Computed values

AuSbO$_4$ [Cmmm] by r²SCAN+rVV10 -> density 7.70 g/cm³, energy above competing phases 65 meV/atom, cohesive energy 3.88 eV/atom
KAlAsH [P3m1] by r2SCAN -> density 2.75 g/cm³, energy above competing phases -58 meV/atom, cohesive energy 3.01 eV/atom
RuBr$_2$F [Immm] by optB86b-vdW -> density 5.35 g/cm³, energy above competing phases 64 meV/atom, states at Fermi level 0.60 per eV per atom
HfNbCN [P4/mmm] by r2SCAN -> density 10.77 g/cm³, energy above competing phases 45 meV/atom, cohesive energy 7.54 eV/atom, states at Fermi level 0.35 per eV per atom
Li$_2$PNS$_2$ [Cmc2$_1$] by r2SCAN -> density 2.16 g/cm³, energy above competing phases 40 meV/atom, cohesive energy 3.87 eV/atom
Ta2WOs [P4/mmm] by r2SCAN -> density 18.66 g/cm³, energy above competing phases 28 meV/atom, cohesive energy 8.32 eV/atom, states at Fermi level 0.30 per eV per atom
Cs$_2$Al[B(OH)$_4$](OH)$_4$ [P4/n] by r2SCAN -> density 3.07 g/cm³, energy above competing phases 15 meV/atom, cohesive energy 4.32 eV/atom
TiNbB$_4$ [P6/mmm] by r2SCAN -> density 5.75 g/cm³, energy above competing phases -4 meV/atom, cohesive energy 6.93 eV/atom, states at Fermi level 0.23 per eV per atom
orthoboric acid (H$_3$BO$_3$) [R-3] by r²SCAN+rVV10 -> density 1.65 g/cm³, energy above competing phases 7 meV/atom, cohesive energy 4.75 eV/atom; vs experiment: H3BO3 (sassolite, P-1): density 1.45 g/cm³; H3BO3 (P-1): cohesive energy 3057.5 kJ/mol (298 K, enthalpy of atomisation at 298.15 K)
palladium triphosphide (PdP$_3$) [Im-3] by r2SCAN -> density 4.84 g/cm³, energy above competing phases 81 meV/atom, cohesive energy 3.86 eV/atom, states at Fermi level 0.48 per eV per atom; vs experiment: density 5.787 g/cm³ (x-ray)
ordered K$_{0.5}$Na$_{0.5}$TaO$_3$ [R3] by r2SCAN -> density 6.91 g/cm³, energy above competing phases 14 meV/atom, cohesive energy 6.39 eV/atom
MgPtSi [P213] by r2SCAN -> density 7.39 g/cm³, cohesive energy 4.66 eV/atom, states at Fermi level 0.309 per eV per atom